Simulation summary

DFT (r2SCAN) run on Fe7Al2 (P-3m1) finished: resistivity × MFP, worst axis = 14.9 ×10⁻¹⁶ Ω m², transport spin polarization = 81 %
DFT (r2SCAN) run on Au5Zn2Ga2 (C2/m) finished: resistivity × MFP, worst axis = 15.3 ×10⁻¹⁶ Ω m²
DFT (r2SCAN) run on Hf4Ir3Cu (Pmm2) finished: resistivity × MFP, worst axis = 22.7 ×10⁻¹⁶ Ω m²
DFT (r2SCAN) run on Sr5In4Al (P4/mmm) finished: resistivity × MFP, worst axis = 17.3 ×10⁻¹⁶ Ω m²
DFT (r2SCAN) run on Ti6NiGa2 (P-62m) finished: resistivity × MFP, worst axis = 46.8 ×10⁻¹⁶ Ω m²
DFT (r2SCAN) run on BaMgPtAg (R3m) finished: resistivity × MFP, worst axis = 37.2 ×10⁻¹⁶ Ω m²
DFT (r2SCAN) run on Cr3SnN (P-4m2) finished: resistivity × MFP, worst axis = 43.4 ×10⁻¹⁶ Ω m²
DFT (r2SCAN) run on La2CoCu3As4 (P-4m2) finished: resistivity × MFP, worst axis = 111 ×10⁻¹⁶ Ω m²
DFT (r2SCAN) run on Ni2Pt3Zn (P4/mmm) finished: resistivity × MFP, worst axis = 13.1 ×10⁻¹⁶ Ω m², transport spin polarization = 44 %
DFT (r2SCAN) run on HfTiNi2Ge4 (P4mm) finished: resistivity × MFP, worst axis = 18.8 ×10⁻¹⁶ Ω m², transport spin polarization = 15 %
DFT (r2SCAN) run on Hf3ZrGe2 (Fmm2) finished: resistivity × MFP, worst axis = 31.0 ×10⁻¹⁶ Ω m²
DFT (r2SCAN) run on NbNiPd (Pmmn) finished: resistivity × MFP, worst axis = 22.5 ×10⁻¹⁶ Ω m²
DFT (r2SCAN) run on PdCuAl3 (Cmc2_1) finished: resistivity × MFP, worst axis = 41.3 ×10⁻¹⁶ Ω m²
DFT (r2SCAN) run on Zr4CAs2N (P-3m1) finished: resistivity × MFP, worst axis = 33.1 ×10⁻¹⁶ Ω m²
DFT (r2SCAN) run on SrNiSn2 (Pnma) finished: resistivity × MFP, worst axis = 40.3 ×10⁻¹⁶ Ω m²
DFT (r2SCAN) run on HfPt2Cu (Pmmn) finished: resistivity × MFP, worst axis = 21.8 ×10⁻¹⁶ Ω m²
DFT (r2SCAN) run on BaEuAu2 (Pmn2_1) finished: resistivity × MFP, worst axis = 44.8 ×10⁻¹⁶ Ω m²
DFT (r2SCAN) run on TaOs3Be8 (P3m1) finished: resistivity × MFP, worst axis = 36.7 ×10⁻¹⁶ Ω m²
DFT (r2SCAN) run on Cr3Ni5 (Cmmm) finished: resistivity × MFP, worst axis = 13.0 ×10⁻¹⁶ Ω m², transport spin polarization = -5 %
DFT (r2SCAN) run on Nd2Ni2Al (Immm) finished: resistivity × MFP, worst axis = 16.7 ×10⁻¹⁶ Ω m²
DFT (r2SCAN) run on W2CrAl (Immm) finished: resistivity × MFP, worst axis = 43.3 ×10⁻¹⁶ Ω m²
DFT (r2SCAN) run on Y2AgIn3 (P3m1) finished: resistivity × MFP, worst axis = 107 ×10⁻¹⁶ Ω m²
DFT (r2SCAN) run on CuAg2Au6 (C2/m) finished: resistivity × MFP, worst axis = 12.4 ×10⁻¹⁶ Ω m²
DFT (r2SCAN) run on Hf2MoRu (P4/mmm) finished: resistivity × MFP, worst axis = 7.61 ×10⁻¹⁶ Ω m²